Calculated properties

Task: estimate the HSE06 result for a Si dangling bond back-bonded to three N atoms near the interface of Si₃N₄ on the polar faces of GaN (1.0 Å into the amorphous Si3N4 from interface 2, the N face, (000-1), of GaN against Si3N4, total charge 0, reaction: Si-H → bare Si + H on a nearby anion) (remark: one path at one site in one model; the bonds that change differ from those named; not checked against measurements).
Answer: forward barrier 1.93 eV, reverse barrier 0.68 eV and reaction energy (final less initial state) 1.25 eV

Task: estimate the r2SCAN result for an O dangling bond (backed by one Si) near the interface of SiO2 on Si0.75Ge0.25(001) strained to Si (5.3 Å into the amorphous SiO2 from interface 1, total charge 0, reaction: O-H → bare O + H on a nearby anion) (remark: one path at one site in one model; not checked against measurements).
Answer: forward barrier 2.89 eV, reverse barrier 0.45 eV and reaction energy (final less initial state) 2.44 eV

Task: estimate the r2SCAN result for a Si3≡C• dangling bond near the SiO₂/4H-SiC polar-face interfaces, model 3 (0.8 Å into the 4H-SiC from interface 2, the C face, (000-1), of 4H-SiC against SiO2, total charge 0, reaction: C-H → bare C + H in a nearby bond) (remark: one path at one site in one model; the bonds that change differ from those named; the same calculation in HSE06 missed its lab check).
Answer: forward barrier 3.58 eV, reverse barrier 0.34 eV and reaction energy (final less initial state) 3.24 eV

Q: What does HSE06 give for Si dangling bond (Ge, O, Si back bonds) near the interface in HfO₂/SiO₂/Si₀.₇₅Ge₀.₂₅(001) strained to match Si (0.6 Å into the Si0.75Ge0.25 from interface 1, the upper (001) face of Si0.75Ge0.25 against SiO2, total charge 0, reaction: Si-F + H2O → Si-OH + HF) (remark: one path at one site in one model; the molecule starts bonded to another atom; more than one step, with one saddle converged; not checked against measurements)?
A: The forward barrier is 3.26 eV.

Task: estimate the HSE06 result for a dangling bond of Si3≡Si• type near the Si(001)/HfSiO₄ interface (0.5 Å into the Si from interface 2, the lower (001) face of Si against HfSiO4, total charge +1, reaction: Si-H + H in a bond of the channel → bare Si + H2) (remark: one path at one site in one model; the H2 is bound to the site; this method missed its lab check).
Answer: forward barrier 0.74 eV, reverse barrier 0.55 eV and reaction energy (final less initial state) 0.19 eV

Task: estimate the HISS result for V_O defect in the interface region of a-SiO₂ on a-InGaZnO₄ (6.4 Å into the amorphous InGaZnO4 from interface 1, total charge +2, reaction: H in the O vacancy + H on a nearby anion → the vacancy + H2) (remark: one path at one site in one model; the reactants have a lower arrangement; not checked against measurements).
Answer: forward barrier 1.09 eV and reaction energy (final less initial state) 0.64 eV

Task: estimate the r2SCAN+rVV10 result for a dangling bond of Si3≡Si• type near the Si(001)/Al₂O₃ interface (0.9 Å into the Si from interface 1, the upper (001) face of Si against Al2O3, total charge 0, reaction: Si-H + H′2 → Si-H′ + HH′) (remark: one path at one site in one model; more than one step, with one saddle converged; the same calculation in HSE06 missed its lab check).
Answer: forward barrier 1.61 eV and reverse barrier 1.61 eV

Q: What does HISS give for an O vacancy near the interface of amorphous Al₂O₃ on the (001) surface of bixbyite In₂O₃ (2.4 Å into the bixbyite In2O3 from interface 1, total charge +2, reaction: H in the O vacancy + H on a nearby anion → the vacancy + H2) (remark: one path at one site in one model; the reactants have a lower arrangement; not checked against measurements)?
A: The forward barrier is 0.84 eV and the reaction energy (final less initial state) is 0.60 eV.

Q: What does HSE06 give for regular O atom near the a-HfO₂/a-In₃GaZn₂O₈ interface (2.8 Å into the amorphous In3GaZn2O8 from interface 2, total charge +1, reaction: O-H → H on another O, sought towards the channel's middle) (remark: one path at one site in one model; not checked against measurements)?
A: The forward barrier is 0.04 eV.

Q: What does r2SCAN give for a threefold-coordinated As with a dangling bond (bonded to one Al, one Ga and one In) near the interface of Al₂O₃ on As-terminated (001) In₀.₅Ga₀.₅As (1.0 Å into the In0.5Ga0.5As from interface 2, the lower As-terminated (001) face of In0.5Ga0.5As against Al2O3, total charge 0, reaction: As-H + H2O → As-OH + H2) (remark: one path at one site in one model; an end point may not be fully relaxed; more than one step, with one saddle converged; the path dips below its start; not checked against measurements)?
A: The forward barrier is 1.12 eV.

Task: estimate the r2SCAN+rVV10 result for non-defect Ge–Ge bond near the interface of Ge(001) covered by GeO₂ (1.1 Å into the Ge from interface 1, total charge 0, reaction: Ge-Ge + HF → Ge-F + H-Ge) (remark: one path at one site in one model; more than one step, with one saddle converged; not checked against measurements).
Answer: forward barrier 2.47 eV and reverse barrier 1.21 eV

Q: What does RPBE give for an O_3≡Si• defect near the SiO₂/Si(001) interface (model 2) (2.6 Å into the amorphous SiO2 from interface 1, total charge 0, reaction: Si-H + H′2 → Si-H′ + HH′) (remark: one path at one site in one model; the same calculation in HSE06 missed its lab check)?
A: The forward barrier is 2.89 eV, the reverse barrier is 2.75 eV and the reaction energy (final less initial state) is 0.14 eV.